Computed values

CaLa2Zn (Immm) by HSEsol+SOC => calculated band gap 0.0 eV
rock-salt SrO (Fm-3m), Ta substituting for Sr, 1 in 16 by DFT (r2SCAN) (remark: doubtful: the moment doesn't fit the electron count, so bands are partly filled on this k-mesh) => net spin moment of the cell 0.533 μB, largest spin moment on one atom 0.340 μB
LaY4Al5 (P4/mmm), neutral missing Y atom (VY) (site 2 of 2), 40-site supercell by v2-sregTM => density of states within about 0.4 eV of the Fermi level 0.555 states/eV per atom
WPd5Cu4 (P4/mmm), (110)-oriented surface, 5.9 Å thin film by DFT-PBEsol => surface energy 2.1 J/m²
CaYO2Cl (C2/m), (010) surface, 3.9 Å film by DFT (LDA) => ionization potential 6.0 eV
Ba3In2P4 (C2/c), Si atom occupying a P lattice site (SiP) (site 1 of 2), 1 out of 16 by DFT-PBEsol => net spin moment of the cell 0.928 μB, largest spin moment on one atom 0.270 μB
D019 Ti3Sn, Nb atom occupying a Sn lattice site (NbSn), 1 out of 6 by rMS-RPBEl (remark: doubtful: it includes the strain energy of another functional's geometry) => substitution energy 2.0 eV
CsRbLi2Se2 (P4mm), neutral missing Se atom (VSe) (site 1 of 2), 48-atom simulation cell, with respect to the elemental phases by DFT (LDA) (remark: doubtful: it includes the strain energy of another functional's geometry) => defect formation energy 4.3 eV
ZrPdSi (P31m) by r2SCAN+SOC => density of states within about 0.4 eV of the Fermi level 0.453 states/eV per atom
ZrNbTe4 (C2/m), neutral missing Zr atom (VZr), 36-atom simulation cell, with respect to the elemental phases by rVV10 => defect formation energy 3.2 eV
MnFeAl (P4/nmm) by MACE-MPA-0 (machine-learned potential) => bulk modulus 120 GPa
Hg2Zn3S4Se (Cm), (010)-oriented surface, 5.9 Å thin film by HISS => calculated smallest direct gap 2.947 eV
Ba3Zn2Sn2Pb2 (Cm) by DFT-PBEsol => density 6.800 g/cm³, mean distance to the nearest neighbour 2.945 Å, lattice constant a 12.90 Å, lattice constant b 4.758 Å, lattice constant c 9.596 Å, β of the conventional cell 97.81 °
AgCu2I4 (I-4), neutral Ag-on-Cu antisite (AgCu) (site 1 of 2), 35-atom simulation cell, with respect to the elemental phases by DFT (r2SCAN) => defect formation energy 0.0 eV
Nb4AlC3 MAX phase, Si atom occupying a C lattice site (SiC) (site 1 of 2), 16.7% Si-doped by hybrid DFT (HSE06) => density of states within about 0.4 eV of the Fermi level 0.386 states/eV per atom
Cu8Al3 (C2/m), (100)-oriented surface, 11.9 Å thin film by hybrid DFT (HSE06) (remark: doubtful: it includes the strain energy of another functional's geometry) => surface energy 1.7 J/m²